Calculated properties

According to GFN1-xTB (tight binding), NiCo2RuSi8 (space group Cmmm) (remark: doubtful: it relaxed to a cell whose proportions differ from the given one's by over 8%) has an atomic volume of 14.7 Å3/atom. At the DFT (PBE) level, VTiO4 (space group I-4m2) (+1.2% (001) biaxial strain) shows an atomic volume of 11.4 Å3/atom.